{"formula": "K2MnI5", "sg": "I4mm", "xc": "PBEsol", "heat of formation [eV per atom]": -1.06}
{"formula": "NbBC", "sg": "P-6m2", "xc": "PBEsol", "heat of formation [eV per atom]": -0.25}
{"formula": "ordered Sn0.4Si0.6", "sg": "I-4m2", "xc": "r2SCAN+rVV10", "heat of formation [eV per atom]": 0.15}
{"formula": "MgGaAs", "sg": "C2", "xc": "HSE06", "remark": "doubtful: it includes the strain energy of another functional's geometry", "heat of formation [eV per atom]": -0.41}
{"formula": "Sr2AgPdNi7Au", "sg": "P-6m2", "xc": "MACE-MPA-0 (machine-learned potential)", "heat of formation [eV per atom]": -0.06}
{"formula": "CsMgAgS2", "sg": "Cmme", "xc": "optB88-vdW", "heat of formation [eV per atom]": -1.22}
{"formula": "RbO8", "sg": "C2/m", "xc": "r2SCAN", "remark": "doubtful: it includes the strain energy of another functional's geometry", "heat of formation [eV per atom]": -0.24}
{"formula": "La2OS2", "sg": "Cmc21", "xc": "PBEsol+D3", "remark": "doubtful: it includes the strain energy of another functional's geometry", "heat of formation [eV per atom]": -2.83}
{"formula": "potassium tribromide", "sg": "R-3m", "xc": "PET-MAD-S 1.6+D3(BJ) (machine-learned potential)", "heat of formation [eV per atom]": -1.17}
{"formula": "MgNiP", "sg": "P4/nmm", "xc": "r2SCAN+rVV10", "heat of formation [eV per atom]": -0.64}
{"formula": "TiMnRhGe", "sg": "F-43m", "xc": "HSE06", "remark": "doubtful: it includes the strain energy of another functional's geometry", "heat of formation [eV per atom]": -0.44}
{"formula": "Bi4SeTe5", "sg": "C2/m", "xc": "HSE06", "remark": "doubtful: it includes the strain energy of another functional's geometry", "heat of formation [eV per atom]": -0.18}